Calculated properties

Calculations on substitutional Mg on a Ti site at the C54 TiSi$_2$(001)/Si-terminated 3C-SiC(111) coincidence interface (lowest-energy site, 1 solute per 0.59 nm² of interface area, 3:7 surface unit-cell matching, 10.7° relative rotation, SiC strains 1.6% and 1%, a ≤ b ≤ c axis order) with r2SCAN (remark: an idealized interface, with no sites tried inside the SiC) yield a closest Mg-Si separation at the solute atom of 2.62 Å, a closest Mg-Ti separation at the solute atom of 2.94 Å, a closest Mg-C separation at the solute atom of 3.34 Å, a Bader partial charge of the Mg impurity atom of 1.60 e and a Voronoi polyhedral volume of the Mg solute atom of 15.5 Å3.